First-principles data

Calculations on the etch step CCl4(g) → CCl3 (on 2 Pd) + Cl (on 3 Pd), where the CCl3 is held only through its Cl, with no bond from its C to the surface (CCl4 breaking its C-Cl bond) on bare Pd(111) (1.05 nm² cell) with r2SCAN+rVV10 (remark: r2SCAN+rVV10's magnetism here may be an artefact) yield a Bader charge of the reacting Pd at the TS of 0.05 e, a Bader charge of the reacting C at the TS of 0.46 e and a Bader charge of the reacting Cl at the TS of -0.21 e.